DFT results

With HSE06, we obtain for orthorhombic V₃Fe₂O₈ (space group #36) a maximum absolute local magnetic moment on Fe (atomic-sphere integration) of 3.98 Bohr magnetons, a maximum absolute local magnetic moment on V (atomic-sphere integration) of 1.36 Bohr magnetons and a maximum absolute local magnetic moment on O (atomic-sphere integration) of 0.13 Bohr magnetons.